[HSE06] V_O near an interface of Hf0.5Zr0.5O2/SiO2/Si(001), 1.3 Å into the amorphous SiO2 from interface 4, the lower (001) face of Si against SiO2, at a site bonded to 2 Si (remark: one site in one model; this method missed its lab check): isotropic 29Si hyperfine splitting constant of the atom bearing the most spin density, in the +1 charge state = -399.7 MHz
[HSE06] B-Nb2O5, hydrogen on the oxygen site, on the 8f site with 2 Nb neighbours at a mean 1.94 Å (remark: the host's gap is unsure; this method missed its lab check): donor ionization energy (+/0) = 0.41 eV
[all-electron r²SCAN ΔSCF on r²SCAN+rVV10 geometries] gaseous trichloro(methyl)silane (SiMeCl3), Si atom (bonded to C and 3 Cl), isolated molecule: Si 2p3/2 BE shift from Si with 4 bonded H neighbors in SiH4 vapor = 1.87 eV
[r²SCAN+rVV10] Zr(NMe2)4 adsorbed on hydroxylated β-Ga2O3(010), with 5.8 terminal OH and 5.8 bridging OH per nm², coverage 0.73 per nm², intact (remark: at best metastable, as a reacted form is lower in r2SCAN+rVV10): shortest Zr_ads–O_surf bond distance = 2.16 Å, shortest N_ads–Ga_surf bond distance = 2.07 Å, min. d(H···N), H-bond with surface O-H as the donor = 1.89 Å, largest adsorption-induced change in Zr-N bond length = 0.341 Å, largest adsorption-induced change in C-N bond length = 0.022 Å, largest adsorption-induced change in C-H bond length = -0.010 Å
[LC-ωPBE-D3(BJ)/SMD//B3LYP-D4] aqueous-phase B–O bond breaking in the B(OH)F-OSi(OH)3 borosilicate-glass cluster model by anionic OH⁻ with N(CH3)4⁺, 3 further explicit waters, etchant at 1 mol/L, its parts already together, associative path (remark: this method missed its lab check): Gibbs free energy of the reactant complex relative to the separated reactants at 25 °C = -29.0 kJ mol⁻¹, relative Gibbs energy of TS1 (B-O bond forming and H transfer, 25 °C, separated reactants taken as zero) = -7.6 kJ mol⁻¹, Gibbs free energy of the intermediate (adduct) relative to the separated reactants at 25 °C = -71.0 kJ mol⁻¹, free energy of the second transition state (B–O bond breaking) relative to the isolated reactants at 25 °C = -8.3 kJ mol⁻¹, free energy of the product complex with respect to the isolated reactants at 25 °C = -38.0 kJ mol⁻¹
[HSE06 (relaxed in HSE06)] intact O2 molecule in the interstitial space of amorphous In–Ga–Zn oxide (In/Ga/Zn = 3/1/2), mean over sites beside voids (remark: a learned potential made the glass; not checked against measurements, and a related check on crystals missed): correlation energy U = 0.13 eV
[RPBE//rev-vdW-DF2] cleavage of AlI3* into AlI2* and I* on the (111) face of Al/Sc-terminated Al3Sc predosed with 2.5 acac per square nanometre, 2.03 nm² cell, acac: acetylacetonate (remark: the layer rearranges into a higher form than its reference, and a lower one may exist; an adsorbed state may be short-lived; the reactant is unbound in this method, so this means little): activation energy from the adsorbed reactant = 0.04 eV
[r²SCAN ΔSCF on r²SCAN+rVV10 geometries] Co(0001) (clean surface), Br atom (bonded to Hf, and to Co of the surface; one of 2 alike) of intact adsorbed HfBr4, coverage 1.19 per nm² (remark: not checked against measurements): Br 3d5/2 binding energy shift relative to Br bonded to Hf in gas-phase HfBr4 (work function of the adsorbate-free surface added) = -2.18 eV, Br 3d5/2 BE shift, initial-state part (adsorbate-free surface WF added, reference: Br bonded to Hf in gas-phase HfBr4) = 0.17 eV, Br 3d5/2 BE shift due to final-state effects, referenced to Br bound to Hf in HfBr4 vapor (WF of the adsorbate-free surface added to the BE) = -2.35 eV
[HSE06 (partly with r²SCAN force constants) + T-matrix and Boltzmann transport] InN, lanthanum on the indium site, neutral, averaged over directions (remark: the same calculation in r2SCAN missed its lab check): concentration of defects at which the phonon thermal conductivity at 300 K falls by 10% = 9.9e+18 per cm³, concentration of defects at which the phonon thermal conductivity at 300 K falls by 50% = 1.5e+20 per cm³
[detailed balance with unit sticking on rev-vdW-DF2] cyclo-[CH2CH2CH2CHCH] on Al-terminated NiAl(100) (remark: this method missed its lab check on binding energies): log10(k_des/s⁻¹) at 200 °C = -1.3, log10(k_des/s⁻¹) at 300 °C = 2.1, log10(k_des/s⁻¹) at 400 °C = 4.4
[ωB97X-D3(BJ)] product adduct in the gas-phase ligand-exchange reaction of GaH2(C2H5) with AlH3 to give GaH3 and AlH2(C2H5), singlet: molar entropy at 298 K and 1 bar referenced to the isolated reactants = -154.6 J/(mol K), r(Ga–Al) for the extra bond linking the two reactants = 2.57 Å, Ga-Al Mayer bond order (extra bond between the reactants) = 0.38, r(Ga–H) for the extra bond linking the two reactants = 1.73 Å, Ga-H Mayer bond order (extra bond between the reactants) = 0.49, r(H–Al) for the extra bond linking the two reactants = 1.76 Å
[HSE06 on r²SCAN geometries] amorphous multicomponent oxide with In, Ga and Zn cations in a mole ratio of 1:1:4, O atom (bonded to 1 In, 1 Ga and 1 Zn; 3.22 Å from the defect) at an O vacancy (charge 0; the missing O was bonded to 1 In and 3 Zn; nearest metals Zn at 1.5 Å, Zn at 1.6 Å, Zn at 1.6 Å, In at 2.4 Å and Zn at 3.6 Å) (remark: such values missed their lab check; a learned potential made the glass): C_Q(¹⁷O) = 3.70 MHz
[HSE06 on r²SCAN geometries] amorphous In-Ga-O with In:Ga = 1:1, In atom (bonded to 5 O at 2.02 to 2.21 Å), defect-free, quenched sample 7 (remark: such values missed their lab check, which had only other elements; a learned potential made the glass; the sign means little, as η is near 1): ¹¹⁵In quadrupolar coupling constant C_Q = 384 MHz
[TASK on r²SCAN+rVV10 geometries] WS2 (2H polytype, P63/mmc) containing 5.7×10²⁰ Cl atoms per cm³ on 1.56% of its S lattice sites, bulk layered crystal, periodic array of neutral dopants, at the undoped r2SCAN+rVV10 lattice, site symmetry m, no spin-orbit coupling (remark: not checked against measurements; another form is close in energy, and other methods may prefer it; one dopant per cell can't show mixed charge states): number of mobile carriers per dopant in the bands of the host = 0.00
[LC-ωPBE-D3(BJ)/SMD//B3LYP-D4] scission of the Si-N bond of SiF3-NHSiH3 (a Si3N4 model cluster) by HF2⁻ in aqueous solution, 1 further explicit water, etchant at 1 mol/L, associative path (remark: this method missed its lab check; with so few waters the separated reactants lie too high, so the etchant seems too reactive): Gibbs free energy of the reactant complex relative to the separated reactants at 25 °C = 23.3 kJ mol⁻¹, free energy of intermediate 1 (adduct) at 25 °C with respect to the separated reactants = -19.5 kJ mol⁻¹, ΔG‡ of TS2 measured from the separated reactants at 25 °C (Si–O formation with 2 H transfers) = 11.0 kJ mol⁻¹, ΔG(separated reactants → adduct Int2) at 25 °C = -49.8 kJ mol⁻¹, G_rel of the 3rd TS (Si-N bond-breaking step, T = 25 °C, zero at isolated reactants) = -20.6 kJ mol⁻¹, free energy of the product complex with respect to the isolated reactants at 25 °C = -58.0 kJ mol⁻¹
[HSE06] V_O–2H complex near the o-HfO2(100)/a-SiO2 interface, 0.3 Å into the orthorhombic HfO2 from interface 1 (remark: one site in one model; a metastable level; this method missed its lab check): thermodynamic transition level (+2/+1) with respect to the valence band maximum of orthorhombic HfO2 = 4.87 eV, thermodynamic transition level (+1/0) with respect to the valence band maximum of orthorhombic HfO2 = 2.83 eV
[r²SCAN+rVV10] clean (0001) surface of the β polymorph of Si3N4, band of the rock of CH3 bonded to Si (the highest in wavenumber of 3 such; one mode per cell) at the reacting site after the step SiMe3(NMe2) → SiMe3* + NMe2*, 1.5 nm² cell (remark: such values missed their lab check in r2SCAN+rVV10; the product may have lower forms): harmonic normal-mode frequency = 880 1/cm
[HSE06-D3(BJ)//r²SCAN+rVV10 with a ωB97M-V cluster correction] (101) face of α-cristobalite (SiO2) bearing 4.9 single silanols (≡Si–OH) per square nanometre, reaction O-H* + Al(OiPr)3 → O-Al(OiPr)2* + iPrOH (first ligand exchange), 1.63 nm² cell (remark: r2SCAN+rVV10 missed its lab check on barriers): E_act (adsorbed reactants → TS) = 0.35 eV, E(TS) − E(separated reactants) = -1.81 eV, reverse barrier from the adsorbed products = 0.87 eV, overall Ea (max. rise from any state to a later state, incl. desorption) = 0.92 eV
[PBEsol on r²SCAN geometries] Ta4N5 (I4/m), dissolved Ti, rich limits set by the pure elements or spontaneous vacancies, ignoring other compounds (remark: not checked against measurements): activation energy for interstitial diffusion at equilibrium under Ta-rich conditions, referenced to the most stable site = 5.43 eV, activation energy for interstitial diffusion at equilibrium under N-rich conditions, referenced to the most stable site = 8.06 eV
[HSE06-D3(BJ) on r²SCAN+rVV10 geometries] one CO molecule on free-standing graphene with a hexavacancy formed by removing one six-membered ring, dissociated and chemisorbed (remark: one such state, which may not be the lowest; the spin state depends on the k-mesh): M_tot (spin) = 2 Bohr magnetons, largest opposing on-site moment, absolute value inside the PAW augmentation sphere = 0.53 Bohr magnetons, largest local magnetic moment (magnitude, within the PAW sphere) = 0.80 Bohr magnetons
[r²SCAN on r²SCAN+rVV10 geometries] amorphous GeS2, reaction Ge-S + NH3 → Ge-NH2 + H-S of one molecule with one Ge-S bond, at one 2.42 Å bond picked for a low product, with the attacked Ge bonded to 2 S, and the leaving S to 2 Ge at an angle of 89° to the bond (remark: barely checked against measurements; a learned potential made the glass; probably about 0.2 eV too low, to judge by coupled cluster on molecules; the highest of 2 saddles; includes a lasting rearrangement of the glass): relative TS energy ΔETS (w.r.t. the gas-phase reactant and guest-free glass) = 0.56 eV
[r²SCAN+rVV10] (La, Sc) co-substituted perovskite CaTiO3 (1 La on Ca sites and 1 Sc on Ti sites per 8 formula units), one quasi-random cell, stress-free, space group P1 (remark: not checked against measurements): La-site ECoN = 8.2, largest lanthanum shift from the ideal position = 0.17 Å, average Ti bond length = 1.954 Å, shortest bond distance involving titanium = 1.879 Å, Ti-site ECoN = 5.9, largest titanium shift from the ideal position = 0.08 Å
[LDA] (Y, F) co-substituted perovskite BaTiO3 (1 Y on Ti sites and 1 F on O sites per 8 formula units), lowest arrangement found, stress-free, space group P1, pseudocubic axes a ≤ b ≤ c, single domain at 0 K and fixed strain (remark: the same calculation in r2SCAN+rVV10 missed its lab check; the cell is polar, so this may be a frozen ferroelectric's response): static dielectric constant ε0 in the a direction = 54.7, b-axis static dielectric constant = 32.7
[RPBE//rev-vdW-DF2] the reaction Ru(PhEt)(chd)* → Ru(cyclo[CH2CHCHCHCHCH])(PhEt)* + H* on Ru(10-15) precovered with 11.8 H per nm², 1.69 nm² cell, PhEt: ethylbenzene, chd: 1,3-cyclohexadiene (remark: the barrier may be too low, as DFT didn't follow the whole path): ETS(covered) − ETS(clean), both relative to the gas phase = 2.22 eV
[r²SCAN with a full core hole] amorphous multicomponent oxide with In, Ga and Zn cations in a mole ratio of 2:3:1, O atom (neighbours Ga at 1.91 Å (which has 5 O), In at 2.05 Å (5 O), In at 2.05 Å (5 O)), defect-free, quenched sample 4, 1 eV broadening, energy scale calibrated to ZnO's measured peak (remark: not checked against measurements; a learned potential made the glass): oxygen K-edge photoabsorption cross section at peak 1 of 3 = 0.85 Mb, O K-edge absorption cross section at the 2nd of 3 peaks = 1.11 Mb, σ_peak (O K-edge XAS, peak 3 of 3) = 0.37 Mb
[PBEsol on HSE06 geometries] SiO2 on polar-face GaN, Ga dangling bond (backed by three N) with added Cl (charge 0; 0.1 Å into the amorphous SiO2 from the interface at the Ga face (0001) of GaN; nearest its centre are Cl at 1.2 Å, Ga at 1.2 Å and N at 2.1 Å) in a stack (remark: atoms' shifts narrowly missed their lab check; one small model of the interface): defect-induced initial-state N 1s core-level shift for one atom 3.0 Å from the defect center = 0.56 eV, defect-induced initial-state O 1s core-level shift for one atom 3.0 Å from the defect center = 0.21 eV, defect-induced initial-state O 1s core-level shift for one atom 3.1 Å from the defect center = 0.31 eV, defect-induced initial-state N 1s core-level shift for one atom 3.1 Å from the defect center = -0.19 eV, defect-induced initial-state Ga 2p core-level shift for one atom 3.2 Å from the defect center = -0.64 eV, defect-induced initial-state Si 2p core-level shift for one atom 3.5 Å from the defect center = 0.20 eV
[DD-RSH-CAM] Al7BN8 (Cm, monoclinic), rhenium on the aluminum site, an ordered alloy, on the 4b site with 4 N neighbours at a mean 1.90 Å (remark: spin-orbit coupling matters here, and is left out; less sure for a partly filled d or f shell; the carriers may be the host's own; a charge may not be stable): triple acceptor level (2-/3-) above Ev = 5.48 eV, triple acceptor level (2-/3-) below Ec = 0.41 eV
[r²SCAN + transition-state theory with a kT/h prefactor] C_3≡Si• defect near the interface of SiO2 on the polar faces of 4H-SiC, 0.8 Å into the 4H-SiC from interface 1, the Si face, (0001), of 4H-SiC against SiO2, total charge 0, reaction: Si-H + H′2 → Si-H′ + HH′ (remark: one path at one site in one model; an end point may not be fully relaxed; the reactants have a lower arrangement; the same calculation in HSE06 missed its lab check): log10 of the ZPE-corrected forward rate constant in s⁻¹ at 125 °C = -20.1, log10 of the ZPE-corrected forward rate constant in s⁻¹ at 400 °C = -6.4
[optB88-vdW//rev-vdW-DF2] reaction Ni(CH3N(CH2)CH2CH(CH3)O)(dmap)* → Ni(dmap)* + CH3N(CH2)CH2CH(CH3)O* on Ni(111), dmap: 1-dimethylamino-2-propoxide (remark: this method puts whole depositions too far uphill): ΔE of reaction with adsorbates at infinite separation = -0.06 eV
[r²SCAN with half a core hole] amorphous multicomponent oxide with In, Ga and Zn cations in a mole ratio of 1:1:2, O atom (neighbours Zn at 1.96 Å (which has 4 O), Zn at 2.04 Å (4 O), In at 2.15 Å (6 O), In at 2.15 Å (5 O)), defect-free, quenched sample 6, 1 eV broadening, energy scale calibrated to ZnO's measured peak (remark: not checked against measurements; a learned potential made the glass): oxygen K-edge photoabsorption cross section at peak 1 of 5 = 0.81 Mb, O K-edge absorption cross section at the 2nd of 5 peaks = 1.16 Mb, σ_peak (O K-edge XAS, peak 3 of 5) = 0.74 Mb, peak absorption cross section σ_peak at the oxygen K edge (4th peak out of 5) = 0.51 Mb, peak absorption cross section σ_peak at the oxygen K edge (5th peak out of 5) = 0.48 Mb
[r2SCAN] amorphous InGaZnO4 cooled from the melt at 270 K/ps, O atom (bonded to 1 In, 1 Ga and 2 Zn; 2.60 Å from the defect) at an O vacancy holding one H (charge -1; as H on metal; the missing O was bonded to 1 In, 1 Ga and 2 Zn; nearest metals Ga at 1.7 Å, Zn at 1.9 Å, In at 2.1 Å, Zn at 2.2 Å and Zn at 3.4 Å) (remark: not checked against measurements; a learned potential made the glass; metals trap two of the electrons, and in HSE06 such forms are almost never as stable as charge +1; without the cell's charged background, about 0.2 eV higher per unit of positive charge; with the core hole its sign may differ): initial-state chemical shift of the O 1s binding energy from its mean in the defect-free film = 0.18 eV, initial-state chemical shift of the O 1s XPS binding energy from the same atom's defect-free value = -0.16 eV
[HSE06] 4H-SiC (P63mc, hexagonal), pair made of nitrogen on the carbon site and beryllium on the silicon site, 4H polytype, charge 0, spin 1/2, on the hexagonal site of C and the hexagonal site of Si, about Cs symmetry, nucleus: Si with 4 C at 1.86 to 1.89 Å, 1.86 Å from the atom with the most spin (remark: the isotropic part lacks core polarization): ²⁹Si principal hyperfine coupling constant (smallest in magnitude) = 23.5 MHz, ²⁹Si principal hyperfine coupling constant (intermediate in magnitude) = 24.1 MHz, ²⁹Si HF tensor principal value Aii (largest in magnitude) = 24.9 MHz